Computed values

Calculations on tetrakis(ethylmethylamido)hafnium adsorbed on Al2O3 (amorphous, bare surface) (1.11 nm² cell, gas at 10 Pa) with transition-state theory on rev-vdW-DF2//r²SCAN+rVV10 (remark: this method missed its lab check on desorption; crowded by its periodic images; includes a rearrangement of the surface; one patch of a glass that a learned potential made) yield a log10 of the equilibrium fractional coverage by the intact molecule, ignoring reactions (250 °C) of 0.0.

Calculations on the gas-phase reaction GaCl2 → GaCl + Cl with a collision-limit estimate on ωB97M-V//PBE0-D3(BJ) (remark: not checked against measurements) yield a log10 of an upper bound on the high-pressure rate constant in s⁻¹ (200 °C) of -5.9, a log10 of an upper bound on the high-pressure rate constant in s⁻¹ (300 °C) of -2.2 and a log10 of an upper bound on the high-pressure rate constant in s⁻¹ (400 °C) of 0.4.

Calculations on the gas-phase reaction AlCl2(O2CH) → AlHCl2 + CO2 with transition-state theory on ωB97M-V//PBE0-D3(BJ) (remark: not checked against measurements) yield a log10 of the high-pressure rate constant in s⁻¹ (200 °C) of -7.5, a log10 of the high-pressure rate constant in s⁻¹ (300 °C) of -3.8 and a log10 of the high-pressure rate constant in s⁻¹ (400 °C) of -1.2.

Calculations on Cu(111) under a methylated silica monolayer that faces it with 4 methyl groups per Si8O12 cell (a model of a low-k dielectric) with RPA (remark: not checked against measurements; an idealized interface; sensitive to the k-points) yield a work of adhesion of 0.102 J/m².

With r2SCAN, we obtain for an O atom (neighbours Ga at 1.82 Å (which has 4 O), Zn at 1.90 Å (4 O), Ga at 1.92 Å (3 O); 3.29 Å from the defect) at an O vacancy holding one H (charge -1; as H on metal; the missing O was bonded to 1 In and 2 Ga; nearest metals Ga at 1.7 Å, In at 1.8 Å, Ga at 2.3 Å, Ga at 3.2 Å and Ga at 3.3 Å) in a-InGaZnO (In:Ga:Zn = 1:4:1) (remark: not checked against measurements; a learned potential made the glass; metals trap two of the electrons, and in HSE06 such forms are almost never as stable as charge +1; without the cell's charged background, about 0.2 eV higher per unit of positive charge; with the core hole its sign may differ) an initial-state O 1s binding-energy shift (relative to its element's mean in the defect-free film) of -0.43 eV and an initial-state O 1s binding-energy shift (relative to the same atom without the defect) of -0.45 eV.

With r2SCAN, we obtain for Y4C5 in Pbam, no. 55 (r2SCAN structure, axes c < a < b) a mean Fermi velocity of 4.76 ×10⁵ m/s.

With PBEsol ΔSCF on r²SCAN+rVV10 geometries, we obtain for an O atom (in Cl3OW; bonded to W) of reacted WOCl4 (split into Cl3OW (on O and Ru) and Cl (on Ru)) on Ru(0001) with a quarter monolayer of atomic oxygen adsorbed at hcp hollows in a (2×2) arrangement (coverage 0.99 per nm²) (remark: its lab check passed, but had no case like this; other products may be lower) a core-level O 1s binding energy (from the Fermi level, calibrated to one measured line) of 530.24 eV.

With a collision-limit estimate on PBE0-D3(BJ), we obtain for the gas-phase reaction Cu(hfac)(NH3) → Cu(hfac) + NH3 (hfac: hexafluoroacetylacetonato) (remark: not checked against measurements) a log10 of an upper bound on the high-pressure rate constant in s⁻¹ (200 °C) of 1.8, a log10 of an upper bound on the high-pressure rate constant in s⁻¹ (300 °C) of 4.5 and a log10 of an upper bound on the high-pressure rate constant in s⁻¹ (400 °C) of 6.3.

Calculations on an H atom (neighbours Zn at 1.69 Å (which has 3 O), In at 1.87 Å (4 O); nearest O at 2.77 and 2.78 Å) at an O vacancy holding two H (charge +2; as one H on metal and a hydroxyl; the missing O was bonded to 2 In and 2 Zn; nearest metals Zn at 2.0 Å, In at 2.1 Å, In at 2.6 Å, Zn at 3.0 Å and Zn at 3.0 Å) in amorphous In-Zn oxide (In:Zn = 1:2) with r2SCAN (remark: such values missed their lab check, which had only other elements; a learned potential made the glass) yield a quadrupole coupling C_Q of ²H of 0.058 MHz and a field-gradient asymmetry η of 0.37.

Calculations on NH2NH* dissociation to NH2N* + H* at the (111) surface of nickel with RPBE//rev-vdW-DF2 (remark: not checked against measurements) yield a reaction energy (each species adsorbed separately) of -0.20 eV.

With r2SCAN, we obtain for an O vacancy holding one H in amorphous In-Ga-Zn oxide (In:Ga:Zn = 5:1:6) (charge -1, with H bonded to Zn at 1.60 Å, In at 1.96 Å, and 2.53 Å from the nearest O) (remark: a learned potential made the glass; this method's wavenumbers just missed their lab check) a highest harmonic wavenumber of H of 1740 cm-1 and a Bader charge of H of -0.42 e.

With optB88-vdW//rev-vdW-DF2, we obtain for vtms adsorbed on Cu(111) (vtms: vinyltrimethylsilane, SiC5H12) (remark: the same calculation in rev-vdW-DF2 missed its lab check on binding energies) a harmonic free energy of adsorption at 10 Pa (200 °C) of 0.64 eV, a harmonic free energy of adsorption at 10 Pa (300 °C) of 0.91 eV and a harmonic free energy of adsorption at 10 Pa (400 °C) of 1.17 eV.

With optB88-vdW//rev-vdW-DF2, we obtain for SiBr2N(CH3)2* on Si-terminated C54-TiSi2(111) (remark: the same calculation in rev-vdW-DF2 missed its lab check) a formation energy (against CH4(g), NH3(g), SiH4(g), HBr(g) and H2(g)) of -1.71 eV.

With HSE06 on r²SCAN+rVV10 geometries, we obtain for perovskite-phase BaTiO3 with Ca occupying 4 of the Ba sites in 8 formula units (one quasi-random cell, stress-free) (remark: not checked against measurements; the perovskite cell's tilts and polarity may come from its cation order) an energy relative to 0.5 perovskite BaTiO3 + 0.5 perovskite CaTiO3 of 132.6 meV per formula unit.

Calculations on an S vacancy near the interface of amorphous HfO2 on monolayer MoS2 (1.5 Å into the monolayer MoS2 from interface 1, total charge +1, reaction: H in the S vacancy → the vacancy + H on a nearby anion) with HISS (remark: one path at one site in one model; the products have a lower arrangement; not checked against measurements) yield a reverse barrier of 3.10 eV and a reaction energy (final less initial state) of -1.52 eV.

With HSE06, we obtain for a defect pair of Al substituting for Zn and an In monovacancy in IGZO (InGaZnO4) in P2/m, no. 10 (Ga and Zn ordered in rows, charge -1, spin 1/2, on the In site with 6 O at a mean 2.19 Å, about Cs symmetry, nucleus: Al with 4 O at 1.75 to 1.84 Å, part of the defect, 5.74 Å from the atom with the most spin) a quadrupole coupling eQVzz/h of ²⁷Al of -2.22 MHz, a field-gradient asymmetry η of 0.44 and a net spin on the atom (in its Voronoi cell) of 0.000 electrons.